{"compound": "orthorhombic Sc₃AlN₄", "space_group": "Cmmm", "system": "-0.5% biaxial strain in the (001) plane", "method": "DFT-PBEsol", "atomic volume [Å3/atom]": 10.4}
{"compound": "orthorhombic Ni₅As", "space_group": "Cmmm", "method": "DFT-r2SCAN", "remark": "doubtful; without LO-TO splitting", "highest phonon wavenumber at q = 0 (without LO–TO splitting) [1/cm]": 283}
{"compound": "tetragonal InAl₃P₄", "space_group": "P-4m2", "method": "DFT-r2SCAN", "unit-cell parameter a [Å]": 3.941, "c lattice constant [Å]": 11.17, "ρ [g/cm^3]": 3.061, "nearest-neighbor distance averaged over all atoms [Å]": 2.395, "d_min(In–first shell) [Å]": 2.524, "longest In–neighbour distance in the first coordination sphere [Å]": 2.524}
{"compound": "tetragonal YLuPSbO₈", "space_group": "I-4m2", "system": "on the lattice of YLuPAsO8", "method": "DFT-PBEsol", "remark": "without LO-TO splitting", "highest phonon wavenumber at q = 0 (without LO–TO splitting) [1/cm]": 1060}
{"compound": "cubic Mg₂PtAg", "space_group": "Fm-3m", "method": "PET-MAD-S 1.6 (machine-learned potential)", "atomic volume [Å3/atom]": 16.6}
{"compound": "rhombohedral WCu₅", "space_group": "R32", "method": "TASK", "magnetic moment per atom [μB/atom]": 0.23}
{"compound": "trigonal HfMo₃S₆Te₂", "space_group": "P3m1", "method": "DFT (LDA)", "remark": "doubtful: it includes the strain energy of another functional's geometry", "ΔEf [eV/atom]": -0.93}
{"compound": "rhombohedral ScAuTe₂", "space_group": "R-3m", "method": "BEEF-vdW", "atomic volume [Å3/atom]": 34.0}
{"compound": "trigonal Cu₃Y₃SeS₅", "space_group": "P31m", "method": "rev-vdW-DF2", "remark": "doubtful: it includes the strain energy of another functional's geometry", "ΔEf [eV/atom]": -1.20}
{"compound": "trigonal sodium hexachlorotitanate(IV) (Na₂TiCl₆)", "space_group": "P-3m1", "method": "DFT-r2SCAN", "remark": "doubtful: two programs disagree under PBEsol", "signed birefringence (nε − nω)": -0.092}
{"compound": "trigonal RbK₅P₂", "space_group": "P3m1", "method": "DFT-HSE06", "ΔEf [eV/atom]": -0.23}
{"compound": "thortveitite-type Sc2Ge2O7", "space_group": "C2/m", "system": "-1.5% biaxial strain in the (100) plane", "method": "DFT-r2SCAN", "strain energy per atom [meV atom⁻¹]": 3.562, "mean in-plane normal stress in the tension-positive convention [GPa]": -3.048}
{"compound": "Pb2Si3Ge5", "space_group": "R3m", "system": "on the lattice of Sn2Si3Ge5", "method": "DFT-HSE06", "density of states within about 0.2 eV of the Fermi energy [states/eV per atom]": 0.061}
{"compound": "tetragonal MgLa₂Y", "space_group": "P4/mmm", "method": "DFT (LDA)", "atomic volume [Å3/atom]": 30.9}
{"compound": "orthorhombic GaAl₂NAs₂", "space_group": "Imm2", "method": "DFT-HSE06", "remark": "doubtful", "computed energy gap [eV]": 0.36}
{"compound": "hexagonal Ti₂Pd₂InGa", "space_group": "P-6m2", "method": "DFT-PBEsol", "ρλ along the c-axis [10⁻¹⁶ Ω m²]": 4.992}